crystal  case  functional  remark  result
amorphous In-Ga-Zn oxide (In:Ga:Zn = 3:1:1)  14 Zn atoms, defect-free, quenched sample 8  r2SCAN with semicore states  such values missed their lab check; a learned potential made the glass  mean size of the quadrupole coupling C_Q of ⁶⁷Zn (over all) 23.1 MHz; mean size of the quadrupole coupling C_Q of ⁶⁷Zn (over the 9 bonded to 4 O) 23.4 MHz; mean size of the quadrupole coupling C_Q of ⁶⁷Zn (over the 3 bonded to 5 O) 14.5 MHz
amorphous Ga-Zn oxide (Ga:Zn = 2:1)  24 Zn atoms, defect-free, quenched sample 5  LAK on r2SCAN geometries  such values missed their lab check; a learned potential made the glass  mean size of the quadrupole coupling C_Q of ⁶⁷Zn (over all) 23.9 MHz; mean size of the quadrupole coupling C_Q of ⁶⁷Zn (over the 20 bonded to 4 O) 23.9 MHz; mean size of the quadrupole coupling C_Q of ⁶⁷Zn (over the 3 bonded to 5 O) 23.7 MHz
amorphous In-Ga-Zn oxide (In:Ga:Zn = 10:1:1)  6 Zn atoms, defect-free, quenched sample 6  r2SCAN with semicore states  such values missed their lab check; a learned potential made the glass  mean size of the quadrupole coupling C_Q of ⁶⁷Zn (over all) 19.5 MHz; mean size of the quadrupole coupling C_Q of ⁶⁷Zn (over the 4 bonded to 4 O) 20.8 MHz
amorphous In-Ga-Zn oxide (In:Ga:Zn = 1:4:1)  12 Zn atoms, defect-free, quenched sample 4  LAK on r2SCAN geometries  such values missed their lab check; a learned potential made the glass  mean size of the quadrupole coupling C_Q of ⁶⁷Zn (over all) 26.6 MHz; mean size of the quadrupole coupling C_Q of ⁶⁷Zn (over the 8 bonded to 4 O) 25.8 MHz; mean size of the quadrupole coupling C_Q of ⁶⁷Zn (over the 3 bonded to 5 O) 21.3 MHz